Calculated properties

crystal & space group & method & Hill-averaged shear modulus G$_{H}$ [GPa] & E$_{VRH}$ [GPa] \\
\hline
Fe$_{2}$Co$_{3}$Ni & Cm & EAM (force field) & 52.99 & 144.2 \\